crystal & symmetry & system & expt. & method & remark & result \\
\hline
BaCaZr2O6 & P4/mmm & at 12 GPa & - & PBE & doubtful & harmonic mean of the directional hole effective masses 1.221 m₀ \\
Cd3Mg4O7 & Imm2 & +1% uniaxial strain along [010] & - & LDA & - & harmonic mean of the directional hole effective masses 1.334 m₀; ΔE vs. the undeformed cell 0.380 meV atom⁻¹; uniaxial tensile stress (negative in compression) 0.899 GPa \\
CaAl2HfO6 & Pmma, no. 51 & 67% unlike-species pairs, Pmma ordering & - & PBEsol & - & harmonic mean of the directional hole effective masses 1.099 m₀; total energy with respect to the Imm2-ordered phase 11.14 meV atom⁻¹ \\
HfOS & P213 & - & - & r2SCAN+rVV10 & - & harmonic mean of the directional hole effective masses 0.607 m₀ \\
KSrZrNbO6 & F-43m, no. 216 & - & - & PBEsol & doubtful & harmonic mean of the directional hole effective masses 1.376 m₀ \\
Tl2LiScF6 & Fm-3m & at 6 GPa & - & PBE & doubtful & harmonic mean of the directional hole effective masses 1.294 m₀ \\
WZ aluminum arsenide & - & - & AlAs (F-43m): shear modulus 42.4 GPa, Young's modulus 116 GPa & LDA & - & harmonic mean of the directional hole effective masses 0.300 m₀; Voigt–Reuss–Hill shear modulus 41.56 GPa; modulus of elasticity (Hill average) 105.1 GPa; elastic stiffness constant C11 135.6 GPa; elastic stiffness constant C12 50.37 GPa \\
ordered Sn0.5Ge0.5Se0.25Te0.75 & Cm, no. 8 & +1.6% axial strain in the [001] direction & - & PBE & doubtful & harmonic mean of the directional hole effective masses 0.100 m₀ \\
Mg5ZnO6 & Cmmm, no. 65 & external pressure of 5 GPa & - & PBEsol & - & harmonic mean of the directional hole effective masses 0.808 m₀ \\
Mg4TiSnO8 & F-43m, no. 216 & - & - & r2SCAN & - & harmonic mean of the directional hole effective masses 1.063 m₀ \\
hexagonal InGaO3 & - & +2% biaxial strain parallel to (0001), zero out-of-plane strain & - & PBEsol & - & harmonic mean of the directional hole effective masses 1.540 m₀; ΔE vs. the undeformed cell 11.06 meV atom⁻¹; average in-plane stress (tensile positive) 7.705 GPa \\
ordered Ta0.75Nb0.25NO & Cm, no. 8 & - & - & GLLB-SC & doubtful & harmonic mean of the directional hole effective masses 1.462 m₀ \\
ordered Mg0.5Zn0.5SiO3 & R3, no. 146 & - & - & r2SCAN & - & harmonic mean of the directional hole effective masses 2.250 m₀ \\
Ga2AlBN4 & Pmm2, no. 25 & - & - & rVV10 & doubtful & harmonic mean of the directional hole effective masses 1.612 m₀ \\
rocksalt lithium chloride & - & - & - & mBJ & doubtful & harmonic mean of the directional hole effective masses 1.429 m₀ \\
LiInF4 & R-3m, no. 166 & - & - & PBE & doubtful & harmonic mean of the directional hole effective masses 4.342 m₀ \\
tantalum pentoxide & Cmmm, no. 65 & - & - & r2SCAN & - & harmonic mean of the directional hole effective masses 2.122 m₀ \\
ordered Mg0.2Zn0.8Se0.6Te0.4 & R3m, no. 160 & with the lattice vectors of MgCd4Se3Te2 & - & PBEsol & doubtful: the gap is so narrow that the bands may be inverted & harmonic mean of the directional hole effective masses 0.176 m₀ \\
LiNbS3 & R3c, no. 161 & - & - & PBE & - & harmonic mean of the directional hole effective masses 0.780 m₀ \\
trigonal tellurium & P3_121, no. 152 & - & hole mass 0.19 m_e (density-of-states) & r2SCAN+rVV10 & doubtful: the gap is so narrow that the bands may be inverted & harmonic mean of the directional hole effective masses 0.118 m₀ \\
Si2N2O & Cmc21 & -1.5% biaxial strain in the (010) plane & - & r2SCAN & doubtful & harmonic mean of the directional hole effective masses 2.857 m₀ \\
CdPTe3 & C2/m, no. 12 & (001) plane strained biaxially by -1.5% & - & PBE+D3(BJ) & doubtful: the gap is so narrow that the bands may be inverted & harmonic mean of the directional hole effective masses 0.382 m₀ \\
α-vanadium pentoxide & - & - & - & r2SCAN & - & harmonic mean of the directional hole effective masses 2.533 m₀ \\
lithium thiophosphate & I-42m, no. 121 & (110) plane strained biaxially by +1.5% & - & GLLB-SC & doubtful & harmonic mean of the directional hole effective masses 1.823 m₀ \\
GeSi2N4 & P21/m & - & - & PBEsol & - & harmonic mean of the directional hole effective masses 1.118 m₀ \\
ordered WSe1.75Te0.25 & Cm, no. 8 & +1.6% [010] uniaxial strain, lateral dimensions fixed & - & GFN1-xTB (tight binding) & - & harmonic mean of the directional hole effective masses 0.950 m₀; ΔE vs. the undeformed cell 2.627 meV atom⁻¹; uniaxial tensile stress (negative in compression) 2.714 GPa \\
hafnium germanate & P-4m2, no. 115 & - & - & r2SCAN & doubtful & harmonic mean of the directional hole effective masses 1.624 m₀ \\
β-silicon nitride & P6_3/m, no. 176 & +1.6% [0001] uniaxial strain, lateral dimensions fixed & - & GFN1-xTB (tight binding) & - & harmonic mean of the directional hole effective masses 1.686 m₀; ΔE vs. the undeformed cell 3.323 meV atom⁻¹; uniaxial tensile stress (negative in compression) 5.785 GPa \\
LuAlN2 & I4_1/amd, no. 141 & - & - & PBEsol & - & harmonic mean of the directional hole effective masses 0.388 m₀ \\
AgCu2I3 & I-4m2 & - & - & PBEsol & - & harmonic mean of the directional hole effective masses 0.361 m₀ \\
titanium dioxide (anatase) & - & (001) plane strained biaxially by +1.2% & unstrained TiO2 (anatase, I41/amd): hole mass 0.8 m_e & PBE & - & harmonic mean of the directional hole effective masses 1.448 m₀; ΔE vs. the undeformed cell 2.637 meV atom⁻¹; average in-plane stress (tensile positive) 3.158 GPa \\
ordered Sr0.5Ca0.5SnO3 & P4/mmm, no. 123 & - & - & r2SCAN & doubtful & harmonic mean of the directional hole effective masses 1.043 m₀ \\